Calculated properties

| crystal | space group | case | method | remark | result |
|---|---|---|---|---|---|
| V2CoAl | I4/mmm | neutral V-on-Al antisite, 32-atom cell | r²SCAN | doubtful | net μ_spin per cell 5.152 μB |
| B2 K2 S7 | P-1 | neutral potassium vacancy defect, 44-atom cell | MS1 | - | net μ_spin per cell 1.003 μB; largest atomic spin magnetic moment 0.068 μB |
| baddeleyite (ZrO2) | - | zinc substitutional on zirconium, 1 in 8 | PBEsol | - | net μ_spin per cell 2 μB; largest atomic spin magnetic moment 0.430 μB |
| H1 K3 O1 S4 W1 | Pmn21 | vanadium substitutional on tungsten, 1 in 4 | PBEsol | - | net μ_spin per cell 1 μB; largest atomic spin magnetic moment 0.197 μB |